Compound, Space group, System, Functional, Remark, Result
monoclinic Sn2Ni3Cu3, No. 6, "(010) biaxial strain, ε∥ = +2.4%, ε⊥ = 0", r2SCAN, -, "density of states within about 0.2 eV of the Fermi level 0.498 states/eV per atom; energy relative to the unstrained cell 14.80 meV/atom; mean in-plane stress, positive in tension 7.183 GPa"
rhombohedral AlInTe2, No. 160, -, PBEsol, -, density of states within about 0.2 eV of the Fermi level 0.254 states/eV per atom; mean Fermi velocity 6.240 10⁵ m/s; energy relative to the I4/mcm structure 48.78 meV/atom
tetragonal Cu3Zr5, No. 123, (001)-plane biaxial strain: +0.5%, r2SCAN, -, "density of states within about 0.2 eV of the Fermi level 0.810 states/eV per atom; energy relative to the unstrained cell 0.419 meV/atom; mean in-plane stress, positive in tension 0.634 GPa"
rhombohedral IrAgCuBr6, No. 146, (0001)-plane biaxial strain: -1.2%, rVV10, -, "density of states within about 0.2 eV of the Fermi level 0.873 states/eV per atom; energy relative to the unstrained cell 1.680 meV/atom; mean in-plane stress, positive in tension -0.889 GPa"
orthorhombic ZnAl5Y4, No. 38, under uniaxial strain of +1% in the [100] direction, PBEsol, -, "density of states within about 0.2 eV of the Fermi level 0.792 states/eV per atom; energy relative to the unstrained cell 0.808 meV/atom; uniaxial stress, positive in tension 1.263 GPa"
Pd5Au, P4/mmm, -, revTPSS, -, density of states within about 0.2 eV of the Fermi level 1.706 states/eV per atom
tetragonal BiZnCaSb, No. 139, (100)-plane biaxial strain: +0.5%, LDA, -, density of states within about 0.2 eV of the Fermi level 0.167 states/eV per atom
rhombohedral Zr4C2AsO, No. 166, -, MS2, -, density of states within about 0.2 eV of the Fermi level 0.373 states/eV per atom
monoclinic Cu7Au3, No. 12, +2.4% axial strain along [100] at fixed cross-section, r2SCAN+SOC, -, density of states within about 0.2 eV of the Fermi level 0.282 states/eV per atom
tetragonal Ga6ScMg, No. 123, -, r2SCAN, -, density of states within about 0.2 eV of the Fermi level 0.442 states/eV per atom
trigonal W7Nb2, No. 164, -, LDA, doubtful, density of states within about 0.2 eV of the Fermi level 0.413 states/eV per atom
trigonal WTaSi2C4, No. 156, -, WC, -, density of states within about 0.2 eV of the Fermi level 0.313 states/eV per atom
LaPt5As, P4/mmm, -, OFR2, -, density of states within about 0.2 eV of the Fermi level 0.373 states/eV per atom
SrAu4Bi4, I4/m, -, optB88-vdW, -, density of states within about 0.2 eV of the Fermi level 0.351 states/eV per atom
orthorhombic In3S4, No. 65, under uniaxial strain of -3% in the [010] direction, HSE06, -, density of states within about 0.2 eV of the Fermi level 0.120 states/eV per atom
cubic FeCaSrMgO6, No. 216, -, OFR2, -, density of states within about 0.2 eV of the Fermi level 0.307 states/eV per atom; spin polarisation near the Fermi level -99.17 %; largest spin moment on one atom 2.256 μB
Al2B3N3P2, R3m, -, vdW-DF2, -, density of states within about 0.2 eV of the Fermi level 0.130 states/eV per atom
rhombohedral Y5As, No. 166, -, HSE06, -, density of states within about 0.2 eV of the Fermi level 1.003 states/eV per atom
Ru3PtNiAl5, P4mm, +3% shear strain between [001] and [100], WC, -, density of states within about 0.2 eV of the Fermi level 0.431 states/eV per atom
tetragonal CoAu2Nb, No. 123, in the unit cell of NbIr2Co, vdW-DF-cx, -, density of states within about 0.2 eV of the Fermi level 1.538 states/eV per atom; mean Fermi velocity 2.107 10⁵ m/s; largest spin moment on one atom 0.000 μB
cubic PbS, No. 221, -, vdW-DF3-opt1, -, density of states within about 0.2 eV of the Fermi level 0.325 states/eV per atom; mean Fermi velocity 4.655 10⁵ m/s
hexagonal close-packed Al, -, [0001]–[11-20] shear strain: +3.6%, HSEsol, -, density of states within about 0.2 eV of the Fermi level 0.357 states/eV per atom; mean Fermi velocity 16.34 10⁵ m/s
tetragonal CoIr2Nb, No. 123, -, LDA, -, density of states within about 0.2 eV of the Fermi level 0.553 states/eV per atom; mean Fermi velocity 4.671 10⁵ m/s
cubic MoK3Se4, No. 217, -, v2-sregTM, -, density of states within about 0.2 eV of the Fermi level 0.453 states/eV per atom; spin polarisation near the Fermi level 98.45 %; largest spin moment on one atom 0.792 μB
monoclinic Ni2Au2W, No. 12, -, LDA, -, density of states within about 0.2 eV of the Fermi level 0.425 states/eV per atom
tetragonal Sc4O3, No. 139, in the unit cell of Y4O3, OFR2, -, density of states within about 0.2 eV of the Fermi level 0.799 states/eV per atom
tetragonal Ru5Nb3Ti2, No. 123, -, TM, -, density of states within about 0.2 eV of the Fermi level 0.916 states/eV per atom
tetragonal CoIr2Zr, No. 123, -, r2SCAN, -, density of states within about 0.2 eV of the Fermi level 0.796 states/eV per atom; mean Fermi velocity 4.203 10⁵ m/s
tetragonal NbTiBa2O6, No. 123, -, PBEsol, -, density of states within about 0.2 eV of the Fermi level 0.204 states/eV per atom
orthorhombic CoRhIrV, No. 47, -, r2SCAN+rVV10, -, density of states within about 0.2 eV of the Fermi level 0.522 states/eV per atom; mean Fermi velocity 4.491 10⁵ m/s
trigonal Pd3TeSSe4, No. 156, (0001)-plane biaxial strain: +1%, r2SCAN+D3(BJ), -, "density of states within about 0.2 eV of the Fermi level 0.418 states/eV per atom; energy relative to the unstrained cell 1.801 meV/atom; mean in-plane stress, positive in tension 1.451 GPa"
In3Ba2SrAsSb2, Amm2, on the lattice of Na3Ba2SrAsSb2, PBEsol, -, density of states within about 0.2 eV of the Fermi level 0.528 states/eV per atom